DFT results

| crystal | case | functional | remark | result |
|---|---|---|---|---|
| cubic BN (F-43m) with a 1.56% Se fraction on the N sublattice (1.3×10²¹ cm⁻³) | periodic array of neutral dopants, at the undoped r2SCAN lattice, no spin-orbit coupling | HSE06 on r2SCAN geometries | not checked against measurements | ΔE_V on doping (host-core aligned) 0.084 eV; valence-band-edge spectral weight after doping 92 %; proportion of the VBM wavefunction residing on Se 5.9 %; ΔE_CBM (doped minus undoped, host cores aligned) -0.186 eV; Bloch spectral weight of the CB edge 99 %; selenium character of the conduction band edge 3.6 % |
| Zn₂SnO₄ (P₄₁₂₂) with 6.25% of the O sites occupied by F (3.1×10²¹ cm⁻³) | periodic array of neutral dopants, site beside 3 Zn and 1 Sn, at the undoped r2SCAN lattice, site symmetry 1, no spin-orbit coupling | r2SCAN | not checked against measurements; another form is close in energy, and other methods may prefer it | ΔE_V on doping (host-core aligned) -0.040 eV; valence-band-edge spectral weight after doping 83 %; proportion of the VBM wavefunction residing on F 0.1 %; ΔE_CBM (doped minus undoped, host cores aligned) -0.250 eV; Bloch spectral weight of the CB edge 98 %; fluorine character of the conduction band edge 1.6 % |
| Sc-doped InGaZnO₄ (R3m, 6.25% of Zn sites, 7.7×10²⁰ cm⁻³) | crystal with Ga and Zn in separate layers, periodic array of neutral dopants, at the undoped r2SCAN lattice, no spin-orbit coupling | TASK on r2SCAN geometries | not checked against measurements | ΔE_V on doping (host-core aligned) -0.074 eV; valence-band-edge spectral weight after doping 86 %; proportion of the VBM wavefunction residing on Sc 0.3 %; ΔE_CBM (doped minus undoped, host cores aligned) -0.020 eV; Bloch spectral weight of the CB edge 99 %; scandium character of the conduction band edge 0.3 % |
| MgZnO2 (Pmc21) with Mo on 6.25% of the Zn sites (1.3×10²¹ cm⁻³) | ordered alloy, periodic array of neutral dopants, at the undoped r2SCAN lattice, site symmetry 1, no spin-orbit coupling | r2SCAN | not checked against measurements; another form is close in energy, and other methods may prefer it; dopant states pin the Fermi level, so the carrier count is an estimate | ΔE_V on doping (host-core aligned) -0.055 eV; valence-band-edge spectral weight after doping 89 %; proportion of the VBM wavefunction residing on Mo 0.2 %; energy of the minority-spin valence band edge relative to the majority-spin edge 0.015 eV; ΔE_CBM (doped minus undoped, host cores aligned) -0.162 eV; Bloch spectral weight of the CB edge 63 % |
| GaN (P63mc) with Zr on 1.39% of the Ga sites (6.1×10²⁰ cm⁻³) | periodic array of neutral dopants, at the undoped r2SCAN lattice, no spin-orbit coupling | LAK on r2SCAN geometries | not checked against measurements | ΔE_V on doping (host-core aligned) -0.045 eV; valence-band-edge spectral weight after doping 97 %; proportion of the VBM wavefunction residing on Zr 0.1 %; ΔE_CBM (doped minus undoped, host cores aligned) -0.005 eV; Bloch spectral weight of the CB edge 98 %; zirconium character of the conduction band edge 0.3 % |